First-principles data

Formula & Symmetry & System & Theory & Result & experimental value \\
\hline
monoclinic Co₃O₄ (tricobalt tetraoxide) & C2/m & - & r2SCAN+U+rVV10 & heat of formation -1.0 eV/atom & Co3O4 (cubic, Fd-3m): formation enthalpy = -892 kJ/mol, or -1.32 eV/atom \\
Mg6Cu16Si7-type Hf₆Ni₁₆Ge₇(110) surface & - & non-spin-polarized & r2SCAN & surface energy σ 2.0 J m-2 & - \\